AuAl (space group I4/mcm, No. 140); r2SCAN; lattice constant a: 8.747 Å; lattice constant c: 4.784 Å; density: 8.128 g/cm³; mean distance to the nearest neighbour: 2.560 Å; shortest distance between two atoms: 2.560 Å; vs experiment: AuAl (monoclinic B31, P21/m): density = 10.7 g/cm³
Ba₂La₂ZnW₂O₁₂ (space group R3̄, No. 148), neutral La interstitial (Laᵢ), 38-atom cell; r2SCAN+D3(BJ); net spin moment of the cell: 1 μB; largest spin moment on one atom: 0.235 μB